With GGA-PBEsol, we obtain for a (100)-oriented ordered In0.4Ga0.6P surface [I-4m2] (7.9 Å thick film) a CBM depth below vacuum of 4.14 eV.
With HSEsol, we obtain for a (110)-oriented CaSiN2 surface [I-42d] (5.5 Å thick film) a CBM depth below vacuum of 1.48 eV.
Calculations on a (11-20)-oriented PbPdF6 surface [R-3m] (11.0 Å thick film) with r2SCAN+rVV10 yield a CBM depth below vacuum of 7.18 eV.
With r²SCAN, we obtain for a (001)-oriented monoclinic NaSbS2 surface (11.3 Å thick film) a CBM depth below vacuum of 3.87 eV.
Calculations on a thin (10-11)-oriented layer of PbLi2Na2Sb2 (ca. 8 Å thick, in the ordered crystal's own setting, outermost Li sites occupied by In) with GGA-PBEsol yield a CBM depth below vacuum of 3.67 eV.
With r²SCAN, we obtain for a (100)-oriented Ga4InAsSb4 surface [Imm2] (6.5 Å thick film) a CBM depth below vacuum of 4.55 eV.
With HISS, we obtain for the (001) surface of RbLiBr2 [P4/nmm] (9.6 Å film) a CBM depth below vacuum of 1.36 eV.
Calculations on the (100) surface of Cd2ZnS3 [Pmn21] (8.0 Å film) with GGA-PBEsol yield a CBM depth below vacuum of 4.18 eV.